[DFT (r2SCAN)] orthorhombic Si2CN4 (silicon carbodiimide nitride) (Aea2), La-for-C substitution: distance between La and its nearest neighbor N in the +3 charge state = 2.46 Å, La dopant offset from the lattice site at q = +3 = 2.24 Å, distance between La and its nearest neighbor N in the +2 charge state = 2.31 Å, La dopant offset from the lattice site at q = +2 = 2.49 Å, distance between La and its nearest neighbor N in the +1 charge state = 2.24 Å, La dopant offset from the lattice site at q = +1 = 2.32 Å